Simulation summary

1. KRu2P2 (I4/mmm): r2SCAN+rVV10 formation enthalpy -0.7 eV atom⁻¹
2. NbAsS (Immm): r2SCAN meta-GGA formation enthalpy -0.8 eV atom⁻¹
3. Y2AlSi3 (yttrium aluminum silicide) (P6/mmm): DFT (PBEsol) formation enthalpy -0.6 eV atom⁻¹
4. NaPb2IO6 (Fm-3m): HSE06 hybrid DFT formation enthalpy -0.8 eV atom⁻¹
5. H2O (I41md): r2SCAN+rVV10 formation enthalpy -1.1 eV atom⁻¹; vs measured: H2O (ice I (hexagonal), P63/mmc): formation enthalpy = -292.72 kJ/mol (273 K)
6. Ba2HgO3 (barium mercury oxide) (R-3m): r2SCAN+rVV10 formation enthalpy -2.1 eV atom⁻¹
7. BaAlSiF (P3m1): r2SCAN+rVV10 formation enthalpy -1.7 eV atom⁻¹
8. YNiBC (P4/nmm): r2SCAN meta-GGA formation enthalpy -0.6 eV atom⁻¹
9. ZrI2 (P63/mmc): r2SCAN+rVV10 formation enthalpy -1.0 eV atom⁻¹; vs measured: ZrI2 (phase not stated): formation enthalpy = -259.41 kJ/mol (298 K)
10. RbAsO2 (Pbcm): r2SCAN meta-GGA formation enthalpy -1.6 eV atom⁻¹
11. Rb2Ba4O (rubidium barium oxide) (C222): r2SCAN+rVV10 formation enthalpy -0.8 eV atom⁻¹
12. Ti2RuC (titanium ruthenium carbide) (P4/mmm): r2SCAN meta-GGA formation enthalpy -0.7 eV atom⁻¹